With PET-OMat-S (machine-learned potential), we obtain for tetragonal NbPt3 (space group I4/mmm) a stiffness matrix element C44 of 129.9 GPa, a Voigt-Reuss-Hill Poisson ratio ν_VRH of 0.324, an aggregate compressional wave velocity V_P of 4.624 km/s, a transverse sound velocity v_t of the polycrystalline aggregate of 2.361 km/s and a Debye characteristic temperature from elastic data of 312.9 K.